Computed values

[PBEsol] Hf0.5Zr0.5O2 in the tetragonal P42/nmc phase with 3.12% calcium and 3.12% tungsten substitution on the cation sublattice, stress-free, one quasi-random Hf15Zr15CaWO64 cell (remark: not checked against measurements): direction-averaged optical permittivity = 5.38
[PBEsol] monoclinic (P21/c) HfO2 with Ba on 3.12% of the cation sites and W on 3.12% of the cation sites, stress-free, one quasi-random Hf30BaWO64 cell (remark: not checked against measurements): direction-averaged optical permittivity = 5.07
[PBEsol] polar orthorhombic Hf0.5Zr0.5O2 (space group Pca2_1) with 6.25% of the cations replaced by Sr and 12.5% by Nb, stress-free, one quasi-random Hf13Zr13Nb4Sr2O64 cell (remark: not checked against measurements): direction-averaged optical permittivity = 5.47
[HSE06] tetragonal (P42/nmc) ZrO2 with Ga on 9.38% of the cation sites and V on 9.38% of the cation sites, stress-free, one quasi-random Zr26Ga3V3O64 cell (remark: not checked against measurements; the tetragonal cell is distorted, and is tetragonal only on average): direction-averaged optical permittivity = 4.70
[HSE06] polar orthorhombic (Pca21) Hf0.5Zr0.5O2 with Sc on 9.38% of the cation sites and P on 9.38% of the cation sites, stress-free, one quasi-random Hf13Zr13Sc3P3O64 cell (remark: not checked against measurements): direction-averaged optical permittivity = 4.33
[PBEsol] monoclinic (P21/c) ZrO2 with Y on 6.25% of the cation sites and W on 3.12% of the cation sites, stress-free, one quasi-random Zr29Y2WO64 cell (remark: not checked against measurements): direction-averaged optical permittivity = 5.32
[HSE06] t-ZrO2 (space group P42/nmc) co-doped with 12.5% Y and 6.25% Si on cation sites plus 3.12% compensating V_O per O site, stress-free, one quasi-random Zr26Y4Si2O62 cell (remark: not checked against measurements; the tetragonal cell is distorted, and is tetragonal only on average): direction-averaged optical permittivity = 4.43
[HSE06] tetragonal (P42/nmc) HfO2 with S on 6.25% of the anion sites, stress-free, Hf32O60S4 cell (remark: not checked against measurements; the tetragonal cell is distorted, and is tetragonal only on average): direction-averaged optical permittivity = 4.66
[LDA] monoclinic (P21/c) ZrO2 with Al on 3.12% of the cation sites and H on 1.56% of the anion sites, stress-free, one quasi-random Zr31AlO63H cell (remark: not checked against measurements): direction-averaged optical permittivity = 5.25
[r²SCAN] m-phase HfO2 (P21/c) containing yttrium at 3.12% and vanadium at 3.12% of all cations, stress-free, one quasi-random Hf30YVO64 cell (remark: not checked against measurements): direction-averaged optical permittivity = 4.66
[LDA] Sc-doped tetragonal (P42/nmc) Hf0.25Zr0.75O2 with Sc on 12.5% of cation sites and compensating vacancies on 3.12% of O sites, stress-free, one quasi-random Zr21Hf7Sc4O62 cell (remark: not checked against measurements): direction-averaged optical permittivity = 5.43
[r2SCAN+rVV10] tetragonal (P42/nmc) Hf0.75Zr0.25O2 with Si on 6.25% of the cation sites, stress-free, one quasi-random Hf23Zr7Si2O64 cell (remark: not checked against measurements; the tetragonal cell is distorted, and is tetragonal only on average; the cell is held, and may deform if free): direction-averaged optical permittivity = 4.72